Simulation summary

KBaAg2Te4 (space group I4mm) was studied in r2SCAN+rVV10, where its states at the Fermi level per eV per atom of its element (Ag 4d) equals 0.10, its states at the Fermi level per eV per atom of its element (Ba 5d) equals 0.045, its states at the Fermi level per eV per atom of its element (Te 5s) equals 0.010 and its states at the Fermi level per eV per atom of its element (Te 5p) equals 0.39. Ba3Ga2Sn4 (space group C2/m) was studied in r²SCAN, where its states at the Fermi level per eV per atom of its element (Ba 5d) equals 0.11, its states at the Fermi level per eV per atom of its element (Ga 4s) equals 0.025, its states at the Fermi level per eV per atom of its element (Ga 4p) equals 0.037, its states at the Fermi level per eV per atom of its element (Sn 5s) equals 0.009 and its states at the Fermi level per eV per atom of its element (Sn 5p) equals 0.15.